Within ωB97X-D3(BJ), gaseous La(SH)⁻ (doublet, anion of: (sulfanyl)lanthanum) is found to have a Hirshfeld charge on La of -0.57 e, a net charge on the sulfhydryl group from Hirshfeld population analysis of -0.42 e, a La Hirshfeld spin population of 0.97 and a Hirshfeld spin population on the sulfanyl ligand of 0.03.
gaseous LaCl3(OMe2)⁻ (doublet, anion of: trichloro(dimethyl ether)lanthanum) was studied in ωB97X-D3(BJ), where its Hirshfeld charge on La equals 0.22 e, its minimum Hirshfeld charge on a single Cl atom equals -0.43 e, its most positive Hirshfeld charge on a single Cl atom equals -0.41 e, its Hirshfeld charge on the dimethyl ether ligand equals 0.03 e, its La Hirshfeld spin population equals 0.86 and its Hirshfeld N<sub>α</sub> − N<sub>β</sub> for each Cl atom equals 0.01.
gaseous La(vinyl)Cl2⁻ (doublet, anion of: dichloro(vinyl)lanthanum) was studied in ωB97X-D3(BJ), where its Hirshfeld charge on La equals 0.26 e, its q<sub>Hirshfeld</sub>(vinyl) equals -0.40 e, its net charge on each Cl atom from Hirshfeld population analysis equals -0.43 e, its La Hirshfeld spin population equals 0.90, its Hirshfeld-integrated spin density ρ<sub>s</sub> on the ethenyl group equals 0.07 and its Hirshfeld N<sub>α</sub> − N<sub>β</sub> for each Cl atom equals 0.01.
gaseous La(OMe)2 (name: dimethoxolanthanum) was studied in ωB97X-D3(BJ), where its Hirshfeld charge on La equals 0.66 e, its Hirshfeld charge summed over the atoms of a single methoxo ligand equals -0.33 e, its La Hirshfeld spin population equals 0.97 and its Hirshfeld spin population of each OMe group equals 0.01.
gaseous La(iPr-fmd)2⁺ (singlet, cation of: bis(N,N'-diisopropylformamidinato)lanthanum) was studied in ωB97X-D3(BJ), where its Hirshfeld charge on La equals 1.06 e and its Hirshfeld charge on each N,N'-diisopropylformamidinato ligand equals -0.03 e.
gaseous LaCl2(SH)⁻ (doublet, anion of: dichloro(sulfanyl)lanthanum) was studied in ωB97X-D3(BJ), where its Hirshfeld charge on La equals 0.24 e, its net charge on each Cl atom from Hirshfeld population analysis equals -0.42 e, its net charge on the sulfhydryl group from Hirshfeld population analysis equals -0.39 e, its La Hirshfeld spin population equals 0.95, its Hirshfeld N<sub>α</sub> − N<sub>β</sub> for each Cl atom equals 0.02 and its Hirshfeld spin population on the sulfanyl ligand equals 0.02.
Within ωB97X-D3(BJ), gaseous LaFCl2⁺ (doublet, cation of: dichlorofluorolanthanum) is found to have a Hirshfeld charge on La of 1.33 e, a Hirshfeld charge on F of -0.31 e, a net charge on each Cl atom from Hirshfeld population analysis of -0.01 e, a La Hirshfeld spin population of 0.01, a F Hirshfeld spin population of 0.00 and a Hirshfeld N<sub>α</sub> − N<sub>β</sub> for each Cl atom of 0.50.
gaseous La(OMe)2⁻ (singlet, anion of: dimethoxolanthanum) was studied in ωB97X-D3(BJ), where its Hirshfeld charge on La equals -0.14 e and its Hirshfeld charge summed over the atoms of a single methoxo ligand equals -0.43 e.
gaseous La(SH)2 (name: bis(sulfanyl)lanthanum) was studied in ωB97X-D3(BJ), where its Hirshfeld charge on La equals 0.57 e, its q<sub>Hirshfeld</sub> per SH ligand equals -0.28 e, its La Hirshfeld spin population equals 0.95 and its Hirshfeld spin population on each sulfanyl ligand equals 0.02.
gaseous La(NH2)2⁻ (singlet, anion of: diamidolanthanum) was studied in ωB97X-D3(BJ), where its Hirshfeld charge on La equals -0.24 e and its Hirshfeld partial charge of each amido group equals -0.38 e.